DFT results

crystal; case; functional; remark; result
amorphous SiO2 with a surface OH density of 4.1 nm⁻²; "surface O atom (bonded to Si, and to Si of the adsorbate; accepting an H bond from O; 0.4 Å below the adsorbate-free surface's top heavy atom) beside the adsorbed product of the step O-SiPh(OMe)2* + H2O → O-SiPh(OH)(OMe)* + MeOH (earlier: SiPh(OMe)3 binds at O-H and loses OMe as MeOH), coverage = 0.69/nm2"; r2SCAN+rVV10; "one small patch, and a learned potential made the glass; the surface is metastable, as it has a lower form; the product may have lower forms"; "bond length O-Si 1.63 Å; bond length O-Si (to the adsorbate) 1.65 Å; hydrogen-bond length from H to its acceptor (accepted from O) 1.99 Å"
coherent epitaxial Rh film on Pd(111); -; r2SCAN+rVV10; -; biaxial misfit strain (positive if stretched) (against its own fcc (111)) 2.7 %